Simulation summary

r²SCAN gives ordered Cd₀.₅Zn₀.₅S₀.₇₅Se₀.₂₅ (Cmm2) a hole mass (harmonic mean over directions) of 0.361 m_e. vdW-DF3-opt2 predicts that Sn3MgO4 (Amm2) has a hole mass (harmonic mean over directions) of 0.923 m_e.